Simulation summary

hexagonal Hf6GaAl (P-6m2) was studied in MACE-MPA-0 (machine-learned potential), where its lowest optical phonon frequency at Γ (imaginary shown as negative) equals 50.25 cm-1.
Within PET-OMat-S (machine-learned potential), tetragonal VMo8 (I4/mmm) is found to have a lowest optical phonon frequency at Γ (imaginary shown as negative) of 139.5 cm-1.
hexagonal LaNiSn (P-62m) was studied in MACE-MPA-0 (machine-learned potential), where its lowest optical phonon frequency at Γ (imaginary shown as negative) equals 77.74 cm-1.
Within r²SCAN+D3(BJ), triclinic C18H10F2N2O4 (P-1) (at 2 GPa) is found to have a lowest optical phonon frequency at Γ (imaginary shown as negative) of 71.62 cm-1.
tetragonal Ba3In2O5Se (P4/mmm) was studied in r²SCAN, where its lowest optical phonon frequency at Γ (imaginary shown as negative) equals 50.20 cm-1.
C4H3BrN2 (P21/c) (at 2 GPa) was studied in rVV10, where its lowest optical phonon frequency at Γ (imaginary shown as negative) equals 29.46 cm-1.
orthorhombic silicon(IV) selenide (Ibam) (+3% biaxial strain in the (001) plane) was studied in r²SCAN+D3(BJ), where its lowest optical phonon frequency at Γ (imaginary shown as negative) equals 41.76 cm-1.
rhombohedral BaPb2Ta2O8 (R3m) was studied in SevenNet-l3i5+D3(BJ) (machine-learned potential), where its lowest optical phonon frequency at Γ (imaginary shown as negative) equals -49.61 cm-1.
CdSnMg2Te4 (I-4) was studied in PET-MAD-S 1.6 (machine-learned potential), where its lowest optical phonon frequency at Γ (imaginary shown as negative) equals 37.04 cm-1.
Within MACE-MPA-0 (machine-learned potential), orthorhombic Ba3Ti2O7 (Imm2) is found to have a lowest optical phonon frequency at Γ (imaginary shown as negative) of -149.1 cm-1.
Within GGA-PBEsol, monoclinic Sr2SiCN4 (C2/m) (-2.4% biaxial strain in the (001) plane) is found to have a lowest optical phonon frequency at Γ (imaginary shown as negative) of 96.00 cm-1, an average high-frequency dielectric constant of 3.959 and a long-wavelength index of refraction (isotropic average) of 1.990.
Within PET-MAD-S 1.6 (machine-learned potential), orthorhombic HfTi3Ge4 (Pmmm) is found to have a lowest optical phonon frequency at Γ (imaginary shown as negative) of -54.31 cm-1.
orthorhombic Ta5Bi (Cmmm) was studied in GGA-PBEsol, where its lowest optical phonon frequency at Γ (imaginary shown as negative) equals 55.73 cm-1.
Within PBEsol+D3(BJ), trigonal TeAsI (P3m1) is found to have a lowest optical phonon frequency at Γ (imaginary shown as negative) of 82.18 cm-1.
Within GGA-PBEsol, tetragonal Sc5PdSn4 (P4/mmm) is found to have a lowest optical phonon frequency at Γ (imaginary shown as negative) of 38.05 cm-1.
trigonal Fe2Al3 (P-3m1) was studied in r²SCAN (remark: not the ground state; doubtful), where its lowest optical phonon frequency at Γ (imaginary shown as negative) equals 90.99 cm-1.